DFT results

SiH4 adsorbed on Mo(110) precovered with 10.7 O per nm², 1.12 nm² cell by rev-vdW-DF2 (remark: this method missed its lab check on clean surfaces; an adsorbed state may be short-lived; it may split as it lands; the layer has a lower arrangement that the search missed; it binds differently on the clean surface) => change in adsorbate binding energy from the clean surface (positive = weakened, negative = strengthened) 1.76 eV